Calculated properties

compound; case; functional; remark; desorption energy of the etching product [eV]
fluorinated m-ZrO2(-111) with 18.0 F/nm²; "reaction ZrI* + 3 F* → Zr vacancy + ZrF3I(g) at a top Zr atom (originally bonded to 6 F; already out on the surface, 6.4 Å from its lattice site), with surface reconstruction, 1.33 nm² surface cell"; RPBE//r²SCAN+rVV10; "not checked against measurements; the surface has many rebuilt forms, and lower ones may exist; the surface is metastable, as it has a lower form"; 0.76